dissociative electron capture by gaseous AsOF to give AsF⁻ and atomic oxygen by CCSD(T)//ωB97X-D3(BJ) (remark: not checked against measurements) -> thermodynamic threshold (T = 0 K) 4.59 eV
gas-phase reaction e + TaF(NH2) → NH2⁺ + TaF + 2e by B2GP-PLYP-D3(BJ)//ωB97X-D3(BJ) (remark: not checked against measurements; a ground state's spin is unsure; spin-contaminated) -> thermodynamic threshold (T = 0 K) 15.65 eV
electron-induced heterolytic dissociation Ru(CO)4(N2) → Ru(CO)4⁻ + N2⁺ in the gas phase by B2GP-PLYP-D3(BJ)//ωB97X-D3(BJ) (remark: not checked against measurements) -> thermodynamic threshold (T = 0 K) 13.97 eV
dissociative electron ionisation of an isolated CoF molecule into Co⁺, neutral F and 2 outgoing electrons by B2GP-PLYP-D3(BJ)//ωB97X-D3(BJ) (remark: not checked against measurements; a ground state's spin is unsure) -> thermodynamic threshold (T = 0 K) 11.69 eV
the gas-phase dissociative electron attachment e⁻ + ZnCl2(NCMe) → ZnCl(NCMe) + Cl⁻, NCMe: acetonitrile by r2SCAN-D4//ωB97X-D3(BJ) (remark: not checked against measurements) -> thermodynamic threshold (T = 0 K) 0.98 eV
the gas-phase dissociative ionization e⁻ + TiF2(OH)2 → TiF2(OH) + OH⁺ + 2 e⁻ by PBE0-D3(BJ)//ωB97X-D3(BJ) (remark: not checked against measurements) -> thermodynamic threshold (T = 0 K) 17.37 eV
the gas-phase dissociative ionization e⁻ + AlCl2(OEt) → AlCl(OEt)⁺ + Cl + 2 e⁻ by ωB97M-V//ωB97X-D3(BJ) (remark: not checked against measurements) -> thermodynamic threshold (T = 0 K) 12.18 eV
the gas-phase dissociative ionization e⁻ + V(NEtMe)3 → V(NEtMe)2⁺ + NEtMe + 2 e⁻ by B2GP-PLYP-D3(BJ)//ωB97X-D3(BJ) (remark: not checked against measurements) -> thermodynamic threshold (T = 0 K) 8.73 eV
the gas-phase ion-pair formation e⁻ + HfCl3(StBu) → HfCl2(StBu)⁺ (rearranged) + Cl⁻ + e⁻ by B2GP-PLYP-D3(BJ)//ωB97X-D3(BJ) (remark: not checked against measurements) -> thermodynamic threshold (T = 0 K) 8.15 eV
gas-phase dissociative ionization e⁻ + Te(SiMe3)F → TeF⁺ + SiMe3 + 2 e⁻ by PBE0-D3(BJ)//ωB97X-D3(BJ) (remark: not checked against measurements) -> thermodynamic threshold (T = 0 K) 11.97 eV
the gas-phase dissociative electron attachment e⁻ + SiMe2F → SiMe2 + F⁻ by PBE0-D3(BJ)//ωB97X-D3(BJ) (remark: not checked against measurements) -> thermodynamic threshold (T = 0 K) 2.32 eV
dissociative electron capture by gaseous SiH2I2 to give SiHI2⁻ and atomic hydrogen by r2SCAN-D4//ωB97X-D3(BJ) (remark: not checked against measurements) -> thermodynamic threshold (T = 0 K) 0.88 eV